Relaxed structures from a DFT study of these cases:
- P on Si's site with added H near the interface of pseudomorphic Si0.5Ge0.5 on Si(001)
- P on Si's site near the interface of pseudomorphic Si0.5Ge0.5 on Si(001)

They can include metastable forms and reference structures, such as a clean host or a free molecule. Learned potentials proposed many of the starting structures, and made any amorphous part.

A periodic cell (Ge60HPSi179, charge +2), relaxed in r2SCAN:
241
Lattice="12.174 0 0 0 12.174 0 0 0 33.1968" pbc="T T T"
Ge 7.908 0.592 0.702
Si 11.589 1.814 0.687
Si 3.045 3.019 0.743
Si 6.677 4.26 0.685
Ge 10.344 5.468 0.676
Ge 1.833 6.667 0.726
Si 5.463 7.96 0.699
Ge 9.115 9.158 0.712
Ge 0.624 10.308 0.709
Si 4.266 11.568 0.738
Ge 0.024 0.018 2.121
Si 3.652 1.205 2.122
Ge 7.251 2.449 2.119
Ge 10.997 3.626 2.109
Si 2.415 4.816 2.12
Ge 6.075 6.105 2.061
Ge 9.786 7.314 2.136
Si 1.228 8.495 2.131
Si 4.892 9.759 2.106
Si 8.48 10.958 2.135
Si 1.86 0.615 3.519
Si 5.443 1.793 3.522
Ge 9.126 3.044 3.524
Si 0.625 4.261 3.523
Ge 4.229 5.478 3.503
Ge 7.898 6.73 3.527
Si 11.633 7.883 3.52
Ge 3.054 9.151 3.512
Si 6.679 10.364 3.515
Ge 10.315 11.561 3.51
Si 6.079 0 4.905
Ge 1.222 2.431 4.944
Ge 4.86 3.622 4.945
Si 0.022 6.069 4.892
Si 3.646 7.308 4.903
Si 7.285 8.564 4.899
Ge 10.991 9.706 4.908
Si 2.464 11.005 4.909
Ge 9.724 1.216 4.996
Ge 8.495 4.875 4.967
Si 7.847 0.625 6.326
Ge 10.39 5.486 6.343
Ge 1.841 6.668 6.309
Ge 5.471 7.912 6.287
Ge 9.12 9.099 6.318
Ge 0.64 10.426 6.331
Si 4.262 11.604 6.278
Si 11.574 1.824 6.371
Si 3.033 3.063 6.36
Si 6.681 4.229 6.35
Ge 3.654 1.223 7.743
Si 7.259 2.425 7.716
Si 10.988 3.636 7.724
Si 2.461 4.859 7.744
Ge 1.202 8.531 7.734
Ge 4.85 9.785 7.699
Ge 8.548 10.996 7.722
Si 0.007 0.047 7.781
Ge 6.078 6.062 7.75
Si 9.719 7.29 7.754
Si 5.479 1.877 9.139
Ge 9.124 3.03 9.07
Ge 0.625 4.254 9.149
Si 4.24 5.458 9.144
Si 7.917 6.709 9.111
Ge 6.696 10.381 9.141
Si 10.379 11.563 9.132
Si 1.816 0.635 9.155
Ge 11.524 7.917 9.173
Ge 3.031 9.165 9.171
Ge 9.733 1.198 10.541
Si 4.83 3.655 10.529
Ge 8.513 4.887 10.507
Si 10.915 9.768 10.547
Si 2.401 11.011 10.529
Ge 6.105 0.074 10.568
Si 1.261 2.434 10.565
Si 0.035 6.092 10.556
Ge 3.654 7.278 10.575
Ge 7.311 8.51 10.556
Si 3.046 3.074 11.949
Ge 6.664 4.244 11.936
Ge 10.367 5.512 11.928
Si 9.122 9.2 11.944
Ge 0.583 10.382 11.926
Ge 4.21 11.623 11.938
Si 7.931 0.638 11.993
Ge 11.597 1.826 11.956
Si 1.816 6.657 11.963
Si 5.487 7.9 11.953
Si 3.639 1.279 13.336
Ge 9.692 7.359 13.349
Ge 1.207 8.504 13.338
Ge 4.879 9.743 13.322
Si 8.557 10.998 13.342
Si 7.333 2.448 13.357
Ge 10.957 3.677 13.393
Si 2.434 4.872 13.362
Ge 6.055 6.096 13.397
Si 12.15 12.171 13.369
Ge 1.815 0.647 14.718
Ge 5.473 1.869 14.743
Si 0.63 4.297 14.747
Ge 6.726 10.4 14.742
Si 10.35 11.575 14.743
Si 9.096 3.097 14.753
Si 4.217 5.482 14.788
Si 7.907 6.681 14.765
Ge 11.528 7.967 14.799
Ge 3.06 9.096 14.776
Si 6.072 0.035 16.148
Ge 9.733 1.252 16.125
Ge 1.208 2.486 16.175
Si 4.861 3.693 16.164
Si 8.517 4.891 16.151
Ge 0.01 6.09 16.183
Si 3.656 7.282 16.197
Ge 7.312 8.514 16.158
Si 10.928 9.809 16.189
Ge 2.412 10.971 16.165
Si 7.869 0.676 17.502
Si 3.063 3.086 17.548
Si 6.688 4.306 17.516
Si 10.322 5.476 17.547
Si 4.256 11.641 17.515
Si 11.547 1.849 17.563
Si 1.847 6.714 17.573
Si 5.48 7.92 17.56
Si 9.126 9.144 17.567
Si 0.574 10.367 17.562
Si 4.815 9.795 18.846
Si 8.519 11.038 18.847
Si 12.141 0.012 18.916
Si 3.626 1.253 18.908
Si 7.293 2.482 18.893
Si 10.942 3.665 18.922
Si 2.438 4.886 18.927
Si 6.084 6.1 18.925
Si 9.764 7.316 18.919
Si 1.231 8.545 18.912
P 6.576 10.691 20.018
Si 5.451 1.901 20.244
Si 1.803 0.621 20.272
Si 9.129 3.021 20.274
Si 0.606 4.264 20.275
Si 4.261 5.492 20.284
Si 7.953 6.619 20.263
Si 11.592 7.903 20.284
Si 3.053 9.16 20.298
Si 10.32 11.56 20.299
H 6.981 9.474 20.934
Si 6.053 0.09 21.612
Si 9.742 1.213 21.646
Si 1.21 2.44 21.639
Si 0.01 6.078 21.649
Si 3.656 7.31 21.639
Si 10.954 9.719 21.634
Si 2.415 10.974 21.64
Si 4.86 3.68 21.659
Si 8.539 4.822 21.66
Si 7.422 8.171 21.905
Si 7.924 0.575 22.987
Si 11.57 1.817 23.008
Si 3.039 3.038 23.003
Si 6.699 4.242 23.014
Si 10.364 5.458 23.013
Si 1.833 6.69 23.008
Si 0.599 10.341 23.005
Si 4.259 11.54 22.983
Si 5.444 7.851 23.073
Si 9.198 9.09 23.077
Si 3.665 1.207 24.352
Si 7.298 2.402 24.36
Si 10.963 3.635 24.375
Si 2.437 4.859 24.371
Si 6.089 6.033 24.417
Si 9.779 7.253 24.421
Si 1.22 8.514 24.365
Si 4.883 9.732 24.373
Si 8.517 10.934 24.374
Si -0.001 12.165 24.367
Si 1.836 0.594 25.716
Si 5.479 1.806 25.729
Si 9.131 3.017 25.722
Si 0.613 4.25 25.734
Si 3.046 9.123 25.723
Si 6.7 10.331 25.74
Si 10.349 11.554 25.729
Si 4.25 5.445 25.757
Si 7.922 6.673 25.751
Si 11.596 7.893 25.761
Si 9.74 1.201 27.094
Si 1.228 2.421 27.084
Si 4.873 3.621 27.104
Si 8.524 4.837 27.098
Si 0.016 6.065 27.112
Si 3.652 7.293 27.087
Si 7.307 8.503 27.099
Si 10.957 9.729 27.094
Si 2.439 10.948 27.084
Si 6.087 12.158 27.092
Si 11.575 1.813 28.445
Si 5.475 7.895 28.447
Si 0.613 10.345 28.444
Si 4.26 11.552 28.449
Si 7.91 0.595 28.451
Si 3.044 3.027 28.458
Si 6.698 4.237 28.46
Si 10.351 5.458 28.455
Si 1.838 6.685 28.464
Si 9.131 9.12 28.457
Si 3.653 1.202 29.813
Si 7.302 2.412 29.822
Si 10.967 3.634 29.812
Si 2.45 4.859 29.817
Si 6.082 6.068 29.809
Si 9.732 7.287 29.809
Si 1.22 8.522 29.808
Si 4.869 9.722 29.8
Si 8.52 10.949 29.814
Si 0.014 12.167 29.811
Si 1.836 0.597 31.183
Si 5.467 1.817 31.181
Si 9.135 3.025 31.167
Si 0.624 4.244 31.168
Si 4.266 5.468 31.186
Si 7.9 6.686 31.168
Si 11.562 7.908 31.155
Si 3.048 9.125 31.168
Si 6.685 10.339 31.163
Si 10.356 11.565 31.159
Si 9.768 1.212 32.53
Si 1.24 2.427 32.544
Si 8.489 4.845 32.513
Si 0.009 6.082 32.496
Si 3.67 7.31 32.531
Si 7.28 8.514 32.522
Si 10.956 9.738 32.507
Si 2.473 10.949 32.54
Si 6.057 12.154 32.527
Si 4.851 3.638 32.551

A periodic cell (Ge60HPSi179, charge +2), relaxed in r2SCAN:
241
Lattice="12.174 0 0 0 12.174 0 0 0 33.1968" pbc="T T T"
Ge 7.908 0.595 0.708
Si 11.588 1.817 0.691
Si 3.043 3.022 0.746
Si 6.674 4.265 0.688
Ge 10.345 5.47 0.684
Ge 1.832 6.67 0.731
Si 5.464 7.963 0.704
Ge 9.116 9.161 0.717
Ge 0.626 10.311 0.715
Si 4.266 11.571 0.741
Ge 0.023 0.021 2.123
Si 3.651 1.208 2.124
Ge 7.249 2.453 2.121
Ge 10.995 3.628 2.112
Si 2.413 4.817 2.124
Ge 6.074 6.108 2.066
Ge 9.784 7.317 2.141
Si 1.227 8.498 2.135
Si 4.891 9.762 2.109
Si 8.479 10.961 2.138
Si 1.86 0.616 3.522
Si 5.443 1.794 3.526
Ge 9.125 3.044 3.529
Si 0.624 4.26 3.528
Ge 4.228 5.477 3.508
Ge 7.897 6.731 3.534
Si 11.633 7.882 3.526
Ge 3.054 9.151 3.517
Si 6.68 10.364 3.518
Ge 10.316 11.559 3.515
Si 6.079 0.001 4.904
Ge 1.221 2.43 4.946
Ge 4.86 3.622 4.947
Si 0.02 6.068 4.893
Si 3.644 7.308 4.905
Si 7.284 8.565 4.9
Ge 10.99 9.704 4.91
Si 2.463 11.006 4.909
Ge 9.722 1.215 4.994
Ge 8.494 4.875 4.967
Si 7.848 0.621 6.327
Ge 10.389 5.482 6.346
Ge 1.84 6.664 6.311
Ge 5.471 7.908 6.289
Ge 9.119 9.095 6.321
Ge 0.641 10.423 6.333
Si 4.263 11.602 6.278
Si 11.573 1.82 6.373
Si 3.033 3.06 6.363
Si 6.683 4.224 6.353
Ge 3.654 1.221 7.74
Si 7.261 2.419 7.714
Si 10.987 3.632 7.721
Si 2.459 4.856 7.743
Ge 6.078 6.057 7.748
Ge 1.2 8.528 7.731
Ge 4.85 9.782 7.694
Ge 8.548 10.993 7.718
Si 0.006 0.044 7.78
Si 9.717 7.285 7.752
Si 5.48 1.871 9.137
Ge 9.127 3.021 9.072
Ge 0.624 4.247 9.148
Si 4.241 5.451 9.143
Si 7.917 6.7 9.113
Ge 6.697 10.374 9.138
Si 10.379 11.555 9.132
Si 1.817 0.629 9.154
Ge 11.524 7.909 9.172
Ge 3.031 9.161 9.167
Ge 9.737 1.188 10.54
Si 4.83 3.648 10.525
Ge 8.512 4.878 10.503
Ge 7.309 8.504 10.55
Si 10.914 9.759 10.541
Si 2.401 11.005 10.523
Ge 6.107 0.068 10.559
Si 1.262 2.428 10.56
Si 0.032 6.084 10.551
Ge 3.656 7.275 10.566
Si 3.047 3.063 11.945
Ge 6.665 4.231 11.936
Ge 10.367 5.495 11.928
Si 5.488 7.891 11.949
Si 9.121 9.19 11.939
Ge 0.583 10.375 11.92
Ge 4.215 11.613 11.932
Si 7.932 0.628 11.99
Ge 11.604 1.813 11.957
Si 1.818 6.652 11.951
Si 3.64 1.267 13.329
Si 2.437 4.869 13.346
Ge 9.689 7.347 13.341
Ge 1.21 8.498 13.324
Ge 4.881 9.735 13.316
Si 8.556 10.987 13.334
Si 7.329 2.433 13.354
Ge 10.955 3.66 13.391
Ge 6.055 6.086 13.391
Si 12.161 12.16 13.373
Ge 1.832 0.62 14.731
Ge 5.469 1.854 14.74
Si 0.635 4.295 14.729
Ge 6.729 10.386 14.741
Si 10.351 11.565 14.733
Si 9.093 3.072 14.757
Si 4.216 5.47 14.781
Si 7.908 6.667 14.763
Ge 11.531 7.956 14.784
Ge 3.061 9.083 14.769
Si 6.058 0.018 16.143
Ge 9.72 1.22 16.134
Ge 1.23 2.491 16.15
Si 8.515 4.874 16.146
Si 4.859 3.681 16.155
Ge 0.013 6.083 16.17
Si 3.655 7.272 16.186
Ge 7.312 8.499 16.16
Si 10.934 9.801 16.169
Ge 2.446 10.946 16.189
Si 7.842 0.641 17.516
Si 11.553 1.883 17.518
Si 6.686 4.283 17.508
Si 10.325 5.47 17.532
Si 0.573 10.352 17.55
Si 3.072 3.067 17.55
Si 1.849 6.7 17.565
Si 5.475 7.898 17.556
Si 9.146 9.132 17.551
Si 4.294 11.59 17.564
Si 0.023 0.059 18.846
Si 3.643 1.229 18.911
Si 7.283 2.465 18.892
Si 10.943 3.671 18.915
Si 2.446 4.873 18.923
Si 6.082 6.079 18.909
Si 9.751 7.304 18.904
Si 1.24 8.537 18.906
Si 4.875 9.741 18.912
Si 8.437 10.967 18.857
Si 10.224 11.889 20.064
Si 7.91 6.714 20.248
Si 1.817 0.611 20.281
Si 5.474 1.828 20.258
Si 9.098 3.102 20.26
Si 0.617 4.238 20.267
Si 4.272 5.46 20.284
Si 11.613 7.824 20.256
Si 3.059 9.126 20.295
P 6.686 10.35 20.283
H 10.694 10.643 20.917
Si 1.223 2.43 21.642
Si 3.656 7.285 21.641
Si 7.295 8.526 21.625
Si 2.433 10.951 21.631
Si 6.079 12.171 21.628
Si 9.704 1.315 21.675
Si 4.875 3.638 21.655
Si 8.507 4.909 21.65
Si 0.024 6.033 21.661
Si 11.069 9.424 21.867
Si 7.907 0.588 23.003
Si 11.579 1.828 23.009
Si 3.046 3.037 23.006
Si 6.696 4.26 23.007
Si 10.349 5.464 23.007
Si 1.84 6.679 23.015
Si 5.466 7.923 23.001
Si 4.256 11.546 22.999
Si 9.086 9.109 23.055
Si 0.671 10.338 23.072
Si 12.164 0.001 24.381
Si 3.663 1.214 24.358
Si 7.297 2.427 24.364
Si 10.956 3.644 24.378
Si 2.442 4.857 24.376
Si 6.095 6.088 24.364
Si 9.73 7.266 24.394
Si 1.242 8.486 24.405
Si 4.871 9.736 24.374
Si 8.527 10.963 24.391
Si 1.835 0.605 25.723
Si 5.478 1.819 25.73
Si 9.13 3.024 25.729
Si 0.611 4.259 25.733
Si 4.266 5.477 25.728
Si 11.561 7.908 25.742
Si 6.694 10.342 25.737
Si 7.904 6.676 25.751
Si 3.06 9.121 25.752
Si 10.352 11.56 25.75
Si 9.74 1.213 27.105
Si 1.224 2.433 27.087
Si 4.877 3.649 27.088
Si 8.519 4.845 27.099
Si 12.171 6.079 27.099
Si 3.659 7.291 27.101
Si 7.305 8.514 27.098
Si 10.956 9.732 27.105
Si 2.437 10.956 27.09
Si 6.087 12.171 27.093
Si 3.049 3.044 28.448
Si 7.909 0.601 28.457
Si 11.575 1.822 28.453
Si 6.695 4.245 28.461
Si 10.345 5.466 28.456
Si 1.826 6.695 28.456
Si 5.48 7.901 28.456
Si 9.126 9.125 28.461
Si 0.615 10.348 28.452
Si 4.261 11.563 28.451
Si 0.013 -0.001 29.814
Si 3.653 1.217 29.81
Si 7.3 2.421 29.825
Si 10.963 3.643 29.817
Si 2.441 4.869 29.812
Si 6.084 6.074 29.815
Si 9.73 7.293 29.814
Si 1.22 8.526 29.813
Si 4.869 9.731 29.803
Si 8.519 10.955 29.82
Si 1.839 0.604 31.183
Si 5.465 1.823 31.183
Si 9.133 3.031 31.172
Si 0.622 4.251 31.171
Si 4.26 5.476 31.184
Si 7.901 6.69 31.176
Si 11.561 7.913 31.159
Si 3.05 9.13 31.172
Si 6.684 10.345 31.168
Si 10.357 11.569 31.164
Si 9.767 1.217 32.534
Si 1.237 2.432 32.546
Si 8.489 4.85 32.52
Si 0.007 6.088 32.501
Si 3.669 7.315 32.535
Si 7.279 8.519 32.527
Si 10.956 9.742 32.511
Si 2.472 10.956 32.541
Si 6.056 12.161 32.53
Si 4.847 3.645 32.552

A periodic cell (Ge60HPSi179, charge +2), relaxed in r2SCAN:
241
Lattice="12.174 0 0 0 12.174 0 0 0 33.1968" pbc="T T T"
Ge 7.907 0.599 0.707
Si 11.587 1.822 0.69
Si 3.042 3.026 0.745
Si 6.672 4.269 0.687
Ge 10.342 5.475 0.684
Ge 1.831 6.674 0.731
Si 5.463 7.967 0.704
Ge 9.115 9.165 0.718
Ge 0.625 10.315 0.715
Si 4.266 11.576 0.741
Ge 0.022 0.024 2.123
Si 3.65 1.211 2.124
Ge 7.248 2.456 2.12
Ge 10.994 3.631 2.111
Si 2.412 4.82 2.123
Ge 6.073 6.112 2.066
Ge 9.783 7.32 2.142
Si 1.226 8.501 2.135
Si 4.89 9.765 2.109
Si 8.478 10.965 2.138
Si 1.861 0.615 3.522
Si 5.443 1.794 3.525
Ge 9.125 3.044 3.528
Si 0.624 4.259 3.527
Ge 4.228 5.477 3.508
Ge 7.897 6.731 3.534
Si 11.633 7.882 3.526
Ge 3.055 9.15 3.517
Si 6.68 10.364 3.518
Ge 10.316 11.559 3.515
Si 6.078 -0.001 4.904
Ge 1.221 2.429 4.945
Ge 4.861 3.62 4.946
Si 0.022 6.066 4.892
Si 3.645 7.306 4.905
Si 7.284 8.564 4.901
Ge 10.991 9.703 4.91
Si 2.463 11.004 4.909
Ge 9.723 1.213 4.993
Ge 8.495 4.874 4.967
Si 7.849 0.616 6.327
Ge 10.392 5.477 6.346
Ge 1.842 6.66 6.311
Ge 5.472 7.903 6.289
Ge 9.121 9.09 6.322
Ge 0.643 10.418 6.334
Si 4.264 11.596 6.278
Si 11.574 1.815 6.372
Si 3.035 3.055 6.363
Si 6.684 4.22 6.353
Ge 3.655 1.215 7.739
Si 7.262 2.413 7.713
Si 10.99 3.625 7.721
Si 2.462 4.849 7.743
Ge 6.08 6.051 7.748
Ge 1.202 8.522 7.732
Ge 4.85 9.776 7.694
Ge 8.55 10.987 7.717
Si 0.007 0.038 7.78
Si 9.721 7.278 7.751
Si 5.482 1.862 9.136
Ge 9.13 3.011 9.07
Ge 0.629 4.236 9.149
Si 4.245 5.442 9.143
Si 7.922 6.689 9.112
Ge 6.699 10.366 9.137
Si 10.381 11.545 9.132
Si 1.819 0.62 9.154
Ge 11.527 7.899 9.173
Ge 3.034 9.15 9.168
Ge 9.74 1.179 10.54
Si 4.833 3.637 10.524
Ge 8.515 4.866 10.502
Ge 7.315 8.494 10.546
Si 10.917 9.749 10.541
Si 2.404 10.996 10.523
Ge 6.109 0.059 10.559
Si 1.267 2.416 10.563
Si 0.036 6.072 10.551
Ge 3.658 7.263 10.568
Si 3.054 3.05 11.949
Ge 6.669 4.213 11.933
Ge 10.372 5.479 11.928
Si 5.496 7.876 11.944
Si 9.124 9.176 11.939
Ge 0.587 10.362 11.92
Ge 4.217 11.604 11.932
Si 7.936 0.614 11.99
Ge 11.607 1.799 11.957
Si 1.822 6.633 11.955
Si 3.649 1.255 13.336
Ge 9.693 7.331 13.337
Ge 1.215 8.482 13.321
Ge 4.893 9.723 13.306
Si 8.561 10.974 13.334
Si 7.334 2.417 13.356
Ge 10.959 3.643 13.395
Si 2.438 4.848 13.355
Ge 6.056 6.067 13.383
Si 12.166 12.146 13.373
Ge 1.836 0.611 14.731
Si 0.636 4.267 14.742
Ge 6.733 10.377 14.741
Si 10.358 11.547 14.732
Ge 5.482 1.834 14.752
Si 9.097 3.052 14.761
Si 4.223 5.453 14.781
Si 7.91 6.642 14.752
Ge 11.536 7.935 14.78
Ge 3.077 9.061 14.754
Ge 9.726 1.2 16.139
Si 8.518 4.855 16.145
Ge 7.305 8.474 16.137
Si 6.081 0.003 16.165
Ge 1.219 2.461 16.174
Si 4.862 3.665 16.158
Ge 0.016 6.064 16.172
Si 3.659 7.256 16.183
Si 10.944 9.781 16.162
Ge 2.474 10.929 16.164
Si 7.874 0.614 17.545
Si 6.691 4.268 17.512
Si 10.327 5.443 17.533
Si 9.141 9.089 17.521
Si 0.614 10.315 17.515
Si 11.543 1.829 17.551
Si 3.073 3.054 17.552
Si 1.855 6.683 17.562
Si 5.477 7.885 17.552
Si 4.301 11.579 17.565
Si 0.048 12.16 18.844
Si 3.643 1.22 18.911
Si 7.284 2.447 18.901
Si 10.955 3.648 18.922
Si 2.45 4.862 18.922
Si 6.086 6.071 18.91
Si 9.764 7.285 18.897
Si 1.241 8.515 18.9
Si 4.875 9.73 18.911
Si 8.455 10.91 18.857
Si 10.434 11.262 20.064
Si 7.909 6.735 20.243
Si 1.82 0.599 20.282
Si 5.468 1.83 20.262
Si 9.085 3.146 20.258
Si 0.614 4.257 20.271
Si 4.271 5.464 20.284
Si 11.598 7.868 20.262
Si 3.054 9.127 20.291
P 6.688 10.34 20.282
H 10.079 0.383 20.898
Si 6.078 -0.001 21.62
Si 1.218 2.438 21.63
Si 0.013 6.066 21.65
Si 3.651 7.291 21.64
Si 7.293 8.536 21.636
Si 2.435 10.953 21.638
Si 4.87 3.643 21.656
Si 8.497 4.944 21.661
Si 10.986 9.662 21.666
Si 9.631 1.55 21.877
Si 3.037 3.046 23.005
Si 6.685 4.278 23.011
Si 10.349 5.498 23.008
Si 1.827 6.699 23.01
Si 5.459 7.931 23
Si 9.117 9.151 23.002
Si 0.619 10.357 23.011
Si 4.258 11.551 23
Si 7.862 0.596 23.054
Si 11.611 1.878 23.069
Si 12.165 -0.001 24.38
Si 3.659 1.223 24.356
Si 7.276 2.46 24.39
Si 10.955 3.699 24.408
Si 2.434 4.875 24.37
Si 6.088 6.105 24.368
Si 9.727 7.316 24.369
Si 1.214 8.525 24.371
Si 4.867 9.743 24.376
Si 8.529 10.956 24.393
Si 1.832 0.613 25.723
Si 5.46 1.835 25.744
Si 9.126 3.045 25.74
Si 4.257 5.492 25.727
Si 7.909 6.702 25.735
Si 11.557 7.93 25.73
Si 3.037 9.138 25.732
Si 6.69 10.349 25.738
Si 0.619 4.288 25.751
Si 10.349 11.574 25.75
Si 6.084 0.006 27.094
Si 9.737 1.226 27.106
Si 1.221 2.444 27.087
Si 4.865 3.668 27.095
Si 8.514 4.873 27.097
Si 12.168 6.109 27.102
Si 3.645 7.312 27.09
Si 7.301 8.524 27.098
Si 10.953 9.745 27.104
Si 2.433 10.966 27.089
Si 5.47 7.913 28.448
Si 7.906 0.613 28.457
Si 11.573 1.834 28.453
Si 3.042 3.056 28.453
Si 6.691 4.263 28.459
Si 10.343 5.483 28.455
Si 1.823 6.714 28.459
Si 9.123 9.137 28.46
Si 0.612 10.361 28.452
Si 4.257 11.572 28.45
Si 0.01 0.01 29.815
Si 3.65 1.226 29.81
Si 7.296 2.434 29.821
Si 10.96 3.657 29.815
Si 2.434 4.882 29.813
Si 6.076 6.088 29.813
Si 9.727 7.306 29.815
Si 1.217 8.541 29.816
Si 4.866 9.74 29.802
Si 8.516 10.966 29.819
Si 1.837 0.612 31.183
Si 5.464 1.832 31.181
Si 9.131 3.041 31.17
Si 0.618 4.26 31.172
Si 4.256 5.484 31.184
Si 7.896 6.699 31.174
Si 11.559 7.923 31.161
Si 3.049 9.14 31.174
Si 6.682 10.352 31.167
Si 10.354 11.577 31.164
Si 9.764 1.225 32.532
Si 1.235 2.439 32.545
Si 8.486 4.858 32.518
Si 0.004 6.096 32.502
Si 3.666 7.322 32.536
Si 7.277 8.527 32.527
Si 10.953 9.75 32.512
Si 2.471 10.964 32.543
Si 6.055 12.168 32.529
Si 4.844 3.652 32.55
